Simulation summary

| Crystal | Symmetry | Case | Functional | Result |
|---|---|---|---|---|
| Pt₂CuAl intermetallic | P4/mmm | -0.5% equibiaxial strain in (100) | EAM (force field) | elastic strain energy 0.428 meV per atom; mean in-plane normal stress in the tension-positive convention -0.985 GPa |
| hafnium zirconium niobium nitride (HfZrNbN₃) | P3m1 | uniaxial strain ε = +3% along [0001] | DFT (r2SCAN) | electronic DOS in a window of about ±0.2 eV centered on the Fermi energy 0.332 states/eV per atom |